r2SCAN+rVV10 predicts that single Zn atom on suspended single-layer GaSe with one V_Se in the top face (at the saddle point for penetration through the sheet) has a height above the sheet's mid-plane of -3.77 Å, a Bader charge of Zn of 0.66 e, a Hirshfeld moment of Zn of 0.00 μB, a net spin moment of 0 μB, a shortest Zn-Se distance of 2.43 Å and a shortest Zn-Ga distance of 2.69 Å.
r2SCAN+rVV10 gives one Cs atom on free-standing monolayer 1T-PtSe2 with one Se vacancy in the upper face (where it lands from above) (remark: this method missed its lab check) a height above the sheet's mid-plane of 3.09 Å.
r2SCAN+rVV10 gives Cu/1H-MoSe$_2$ monolayer with one upper-face Se monovacancy (one Cu atom, no substrate) (binding site reached from above the sheet) (remark: this method missed its lab check) a height above the sheet's mid-plane of 1.74 Å.
r2SCAN+rVV10 gives single Na atom on free-standing monolayer 1H-MoSe$_2$ with one Se of the top layer substituted by O (as-landed position, atom supplied from below) (remark: this method missed its lab check) a height above the sheet's mid-plane of -3.76 Å.
r2SCAN+rVV10 gives Pd adatom on a free-standing 1T-ZrS$_2$ monolayer containing a single top-layer S vacancy (as-landed position, atom supplied from below) (remark: this method missed its lab check) a height above the sheet's mid-plane of -1.63 Å.
r2SCAN+rVV10 gives an Au adatom on monolayer 1H-MoS$_2$ (free-standing, one S vacancy in the upper face) under 6% biaxial tension (as-landed position, atom supplied from below) (remark: this method missed its lab check) a height above the sheet's mid-plane of -3.63 Å.
r2SCAN+rVV10 gives Ta/1H-MoS$_2$ monolayer with one upper-face S monovacancy (one Ta atom, no substrate) (binding site reached from above the sheet) (remark: this method missed its lab check) a height above the sheet's mid-plane of 1.93 Å.
rev-vdW-DF2 gives Pt/1H-NbS$_2$ monolayer with one upper-face S monovacancy (one Pt atom, no substrate) (binding site reached from above the sheet) (remark: the same calculation in r2SCAN+rVV10 missed its lab check) a height above the sheet's mid-plane of 1.58 Å.
r2SCAN+rVV10 gives Mo/1H-WS$_2$ monolayer with one upper-face S monovacancy (one Mo atom, no substrate) (binding site reached from above the sheet) (remark: this method missed its lab check) a height above the sheet's mid-plane of 1.98 Å.
r2SCAN+rVV10 gives one Ta atom on free-standing monolayer 1T-PtSe2 with one Pt vacancy (at the transition state for passing through) a height above the sheet's mid-plane of -0.20 Å, a Bader charge of Ta of 1.74 e, a Hirshfeld moment of Ta of 0.31 μB, a net spin moment of 1 μB, a shortest Ta-Se distance of 2.42 Å and a shortest Ta-Pt distance of 3.00 Å.
r2SCAN+rVV10 predicts that Ta adatom on a free-standing h-BN monolayer with a 21.8° 5-7 grain boundary with B-B bonds (at the saddle point for penetration through the sheet) has a height above the sheet's mid-plane of 0.25 Å, a Bader charge of Ta of 1.49 e, a Hirshfeld moment of Ta of 0.84 μB, a net spin moment of 1 μB, a shortest Ta-N distance of 1.95 Å and a shortest Ta-B distance of 2.06 Å.
r2SCAN+rVV10 gives single Mg atom on suspended single-layer InSe with one V_Se in the top face (binding site reached from above the sheet) (remark: this method missed its lab check) a height above the sheet's mid-plane of 3.00 Å.